Computed values

Q: What does RPBE give for the fcc Ir(001) / 6.8 Cl atoms per nm² / fcc Ir(001) junction (listed from the bottom up, close-packed rows parallel) (remark: the same calculation in r2SCAN missed its lab check; an idealized interface; a lower structure may exist)?
A: The work of separation W_sep at the weakest plane is 1.13 J/m2.

Task: estimate the RPBE result for the Σ27 (115)[1-10] symmetric tilt grain boundary in rock-salt TiN (remark: not checked against measurements).
Answer: W_sep 1.39 J/m2

Task: estimate the DFT-PBEsol result for the Σ17(223) symmetric tilt grain boundary with rotation axis [11̄0] in bcc tungsten (remark: not checked against measurements).
Answer: W_sep 5.53 J/m2

Task: estimate the DFT-PBEsol result for the Σ5 (210)[001] symmetric tilt grain boundary in C11b MoSi2 (remark: not checked against measurements).
Answer: W_sep 3.67 J/m2

Q: What does DFT-r2SCAN give for the fcc Rh(111)/O (14.2 atoms/nm²)/fcc Rh(111) interface (order bottom → top, close-packed rows parallel, leads in twin relation) (remark: this method missed its lab check; an idealized interface; it has moments that may be an artifact; a lower structure may exist)?
A: The work of separation W_sep at the weakest plane is 1.23 J/m2.

Q: What does RPBE give for the Σ31 (651)[-111] symmetric tilt grain boundary in fcc Al (remark: not checked against measurements)?
A: The W_sep is 1.41 J/m2.

Task: estimate the DFT-r2SCAN result for the Σ35 (513)[11-2] symmetric tilt grain boundary in L12 Al3Sc (remark: not checked against measurements).
Answer: W_sep 2.25 J/m2

Task: estimate the DFT-PBEsol result for the Σ65 (810)[001] symmetric tilt grain boundary in diamond-cubic Si (remark: not checked against measurements).
Answer: W_sep 2.47 J/m2